crystal; space group; case; theory; result; measured
Mg₂Cd₂Hg₂S₄TeSe; Cm; 2 + 2 superlattice; HSE06; "calculated density 5.210 g/cm³; average nearest-neighbor distance 2.522 Å; a-axis lattice constant 7.336 Å; unit-cell parameter b 12.67 Å; unit-cell parameter c 14.08 Å; angle between the a and c axes of the conventional cell 100.3 deg"; -
LaSc₃As₂P₂; Cmm2; 2 + 2 superlattice; r2SCAN; "calculated density 4.582 g/cm³; average nearest-neighbor distance 2.730 Å; a-axis lattice constant 7.914 Å; unit-cell parameter b 11.20 Å; unit-cell parameter c 7.938 Å; mean interatomic distance between arsenic and its 6 nearest neighbouring atoms 2.828 Å"; -
CaNiPdGeSi; P4/nmm; 1 + 1 superlattice; r2SCAN; "calculated density 6.124 g/cm³; average nearest-neighbor distance 2.508 Å; a-axis lattice constant 4.131 Å; unit-cell parameter c 9.724 Å; mean interatomic distance between nickel and its 4 nearest neighbouring atoms 2.375 Å; mean interatomic distance between palladium and its 4 nearest neighbouring atoms 2.468 Å"; -
Cu₃Ru₃Ir₂; P6̄m2; 1 + 1 superlattice; r2SCAN; "calculated density 13.80 g/cm³; average nearest-neighbor distance 2.641 Å; a-axis lattice constant 5.305 Å; unit-cell parameter c 4.337 Å; mean interatomic distance between ruthenium and its 12 nearest neighbouring atoms 2.655 Å; mean interatomic distance between copper and its 12 nearest neighbouring atoms 2.653 Å"; -
Sr₂Zn₂In₄SnPb; P4mm; 2 + 2 superlattice; r2SCAN; "calculated density 6.692 g/cm³; average nearest-neighbor distance 2.887 Å"; -
BaSrCd₂Sb₄; P4/nmm; 2 + 2 superlattice; r2SCAN; "calculated density 6.232 g/cm³; average nearest-neighbor distance 3.150 Å; a-axis lattice constant 4.530 Å; unit-cell parameter c 24.32 Å; mean interatomic distance between barium and its 12 nearest neighbouring atoms 3.775 Å; mean interatomic distance between strontium and its 12 nearest neighbouring atoms 3.647 Å"; -
BaPbZn₂Sb₂F₂; P2₁/m; 2 + 2 superlattice; r2SCAN; "calculated density 6.735 g/cm³; average nearest-neighbor distance 2.598 Å; a-axis lattice constant 8.722 Å; unit-cell parameter b 4.373 Å; unit-cell parameter c 9.796 Å; angle between the a and c axes of the conventional cell 92.70 deg"; -
omega-Ta; P6/mmm; -; r2SCAN; "calculated density 16.29 g/cm³; average nearest-neighbor distance 2.713 Å; a-axis lattice constant 4.853 Å; unit-cell parameter c 2.713 Å; mean interatomic distance between tantalum and its 11 nearest neighbouring atoms 2.984 Å"; Ta (cubic, Im-3m): density = 16.6 g/cm³
Sr4BiSbBr2; P21/m; 2 + 2 superlattice; HSE06; "calculated density 4.612 g/cm³; average nearest-neighbor distance 3.295 Å; a-axis lattice constant 9.330 Å; unit-cell parameter b 4.833 Å; unit-cell parameter c 13.45 Å; angle between the a and c axes of the conventional cell 92.94 deg"; -
HfInN2; P4/nmm; 4 + 4 superlattice; r2SCAN; "calculated density 10.86 g/cm³; average nearest-neighbor distance 2.256 Å; a-axis lattice constant 3.233 Å; unit-cell parameter c 18.80 Å; mean interatomic distance between hafnium and its 6 nearest neighbouring atoms 2.281 Å; mean interatomic distance between indium and its 6 nearest neighbouring atoms 2.337 Å"; -
Nb₂Mo₂C₃; R3̄m; 2 + 2 superlattice; r2SCAN; "calculated density 8.185 g/cm³; average nearest-neighbor distance 2.162 Å; a-axis lattice constant 3.129 Å; unit-cell parameter c 29.70 Å; mean interatomic distance between molybdenum and its 3 nearest neighbouring atoms 2.179 Å; mean interatomic distance between niobium and its 3 nearest neighbouring atoms 2.135 Å"; -
Sr2Pt6BC; P4mm; 1 + 1 superlattice; r2SCAN; "calculated density 13.86 g/cm³; average nearest-neighbor distance 2.284 Å; a-axis lattice constant 4.034 Å; unit-cell parameter c 10.07 Å; mean interatomic distance between boron and its 5 nearest neighbouring atoms 2.198 Å; mean interatomic distance between carbon and its 5 nearest neighbouring atoms 2.155 Å"; -
ZrNbVMn; P4/mmm; 1 + 1 superlattice; r2SCAN; "calculated density 7.484 g/cm³; average nearest-neighbor distance 2.654 Å; a-axis lattice constant 4.240 Å; unit-cell parameter c 7.157 Å; mean interatomic distance between niobium and its 13 nearest neighbouring atoms 2.865 Å; mean interatomic distance between vanadium and its 13 nearest neighbouring atoms 2.853 Å"; -
TaAlSi; Pmn2₁; 2 + 2 superlattice; r2SCAN; "calculated density 8.536 g/cm³; average nearest-neighbor distance 2.586 Å; a-axis lattice constant 3.677 Å; unit-cell parameter b 5.780 Å; unit-cell parameter c 8.642 Å; mean interatomic distance between aluminum and its 12 nearest neighbouring atoms 2.825 Å"; -
YbNiPtAs₂; Cmme; 1 + 1 superlattice; r2SCAN; "calculated density 10.91 g/cm³; average nearest-neighbor distance 2.557 Å; a-axis lattice constant 5.555 Å; unit-cell parameter b 6.332 Å; unit-cell parameter c 9.981 Å; mean interatomic distance between nickel and its 4 nearest neighbouring atoms 2.355 Å"; -
Y₂Co₃RuSi₂Ge₂; Pm; 2 + 2 superlattice; PBEsol; "calculated density 7.129 g/cm³; average nearest-neighbor distance 2.437 Å; a-axis lattice constant 7.920 Å; unit-cell parameter b 3.953 Å; unit-cell parameter c 9.778 Å; angle between the a and c axes of the conventional cell 90.06 deg"; -